Simulation summary

GGA-PBEsol gives polar o-HfO$_{2}$ with 6.25% of the cations replaced by Ce ((001) film at -1% biaxial strain, one quasi-random Hf30Ce2O64 cell) (remark: not checked against measurements) a theoretical band gap (counting any defect levels) of 2.14 eV. optB88-vdW//rev-vdW-DF2 predicts that C6H6 adsorbed on Ru(10-11) (remark: the same calculation in rev-vdW-DF2 missed its lab check on binding energies) has a harmonic free energy of adsorption at 10 Pa (200 °C) of -1.17 eV, a harmonic free energy of adsorption at 10 Pa (300 °C) of -0.90 eV and a harmonic free energy of adsorption at 10 Pa (400 °C) of -0.64 eV. binary-encounter-Bethe (BEB) theory on Hartree-Fock orbitals with an ωB97M-V threshold gives gaseous HI (name: hydrogen iodide) (remark: not checked against measurements) a peak total electron-impact ionization cross section of 5.96 Å² and an electron energy at the peak of the ionization cross section of 54 eV. HISS + one-dimensional multiphonon theory with HSE06 coupling predicts that the complex formed by a vacant silicon site and substitutional fluorine on the carbon site in 4H-SiC (on the hexagonal site of C and the quasi-cubic site of Si, net spin 1 μB at charge 0 and 0 μB at charge -1) (remark: from an extrapolated curve; other routes probably dominate; such values missed their lab check badly, and real capture can be far faster) has a direct multiphonon capture cross-section at 300 K (hole capture at charge -1) of 7.5e-24 cm². GGA-PBEsol gives 3-atom Sb cluster on H-passivated Si(111) with one H per surface Si atom (unreacted with the surface) (remark: the same calculation in r2SCAN+rVV10 missed its lab check; rests on an intact structure that is metastable against reacting with the surface) an energy of the heaped or upright form less the flat-lying form of 0.05 eV. GGA-PBEsol gives O atoms randomly occupying interstitial sites in AlRh [Pm$\bar{3}$m] (11.8 per 100 lattice sites) (remark: not fully relaxed) a density of states at the Fermi level of 0.31 states/(eV atom). HSE06 on r2SCAN geometries predicts that a Zn atom (bonded to 4 O; 3.79 Å from the defect) at an O vacancy holding one H (charge +1; as H on metal; the missing O was bonded to 1 In and 4 Zn; nearest metals Zn at 1.8 Å, Zn at 2.2 Å, In at 2.2 Å, Zn at 2.6 Å and Zn at 2.7 Å) in amorphous oxide of In and Zn in the atomic ratio 1:5 (remark: such values missed their lab check; a learned potential made the glass; the sign means little, as η is near 1) has a quadrupole coupling C_Q of ⁶⁷Zn of -19.1 MHz. rev-vdW-DF2//r2SCAN+rVV10 predicts that the reaction N-AlMeCl* + NH2 → N-AlCl(CH2)* + NH3 (hydrogen abstraction by a radical; following N-H* + AlMe2Cl → N-AlMeCl* + CH4; the grafted Al is bonded to one N and one NH2 of the surface) on NH$_{2}$/H-terminated AlN(10$\bar{1}$0) (one NH$_{2}$ per surface Al, one H per surface N) (0.93 nm² cell) (remark: not checked against measurements; no other adsorption site was searched) has an adsorption energy before reaction (negative if bound) of -0.25 eV.